hafnium zirconate (space group Pc, monoclinic), O monovacancy neighboring Hf-site La, polar orthorhombic phase, Hf and Zr in alternate (001) planes, charge +2, spin 1/2, on the O site with 2 Hf and 1 Zr at a mean 2.11 Å, about C1 symmetry, nucleus: Zr with 7 O at 2.03 to 2.28 Å, 2.28 Å from the atom with the most spin; PBEsol on HSE06 geometries (remark: the defect's images may have set the spin's place; the isotropic part is numerically unsure by about 3 MHz; the isotropic part lacks core polarization); isotropic ⁹¹Zr HFCC 3.97 MHz
monoclinic zirconium(IV) oxide, Zr-site Ta neighboring O-site Cl, charge +1, spin 1/2, on the O site with 3 Zr at a mean 2.09 Å, about C1 symmetry, nucleus: Zr with 7 O at 2.04 to 2.32 Å, 4.0 Å from the atom with the most spin; DD-PBE0 on HSE06 geometries (remark: hardly checked against measurements for such a metal; the isotropic part is numerically unsure by about 3 MHz; the isotropic part lacks core polarization); isotropic ⁹¹Zr HFCC 4.54 MHz
zircon-type ZrSiO4, H interstitial neighboring Zr-site La, charge +1, spin 1/2, about C1 symmetry, nucleus: Zr with 8 O at 2.06 to 2.30 Å, 2.22 Å from the atom with the most spin; PBEsol on HSE06 geometries (remark: this charge is never the stable one; the isotropic part is numerically unsure by about 3 MHz; the isotropic part lacks core polarization); isotropic ⁹¹Zr HFCC 5.71 MHz
wurtzite aluminium nitride, Al-site Zr neighboring N-site O, charge 0, spin 1, about Cs symmetry, nucleus: Zr with 4 N at 2.10 to 2.69 Å and 1 O at 2.21 Å, part of the defect and with the most spin; r2SCAN on HSE06 geometries (remark: hardly checked against measurements for such a metal; the ground state is unsure; much of the isotropic part may be the PAW potential's error; the isotropic part is numerically unsure by about 3 MHz; the orbital term is left out, and may be large; the isotropic part lacks core polarization; in a test radical the isotropic part was over 25% off the all-electron value); isotropic ⁹¹Zr HFCC 29.8 MHz
bixbyite In2O3 (space group Ia-3), Zr on In's site next to a vacancy of In, charge -1, spin 1/2, on the In site with 6 O at a mean 2.18 Å and the In site with 6 O at a mean 2.19 Å, about C1 symmetry, nucleus: Zr with 6 O at 1.97 to 2.26 Å, part of the defect, 5.37 Å from the atom with the most spin; DD-PBE0 on HSE06 geometries (remark: this charge is never the stable one; the isotropic part is numerically unsure by about 3 MHz; the isotropic part lacks core polarization); isotropic ⁹¹Zr HFCC -0.03 MHz
polar orthorhombic hafnium(IV) oxide (space group Pca2_1, orthorhombic), Hf-site Zr neighboring Hf-site Ta, charge -1, spin 1, about C1 symmetry, nucleus: Zr with 7 O at 2.06 to 2.32 Å, part of the defect, 3.34 Å from the atom with the most spin; DFT-HSE06 (remark: hardly checked against measurements for such a metal; the isotropic part is numerically unsure by about 3 MHz; the electron may be partly the host's own; the isotropic part lacks core polarization); isotropic ⁹¹Zr HFCC 5.53 MHz
alpha-Al2O3 (space group R-3c), F on O's site next to Zr on Al's site, charge +1, spin 1/2, about C1 symmetry, nucleus: Zr with 5 O at 1.99 to 2.16 Å and 1 F at 2.12 Å, part of the defect and with the most spin; PBEsol on HSE06 geometries (remark: hardly checked against measurements for such a metal; much of the isotropic part may be the PAW potential's error; the isotropic part is numerically unsure by about 3 MHz; the orbital term is left out, and may be large; the isotropic part lacks core polarization); isotropic ⁹¹Zr HFCC 101 MHz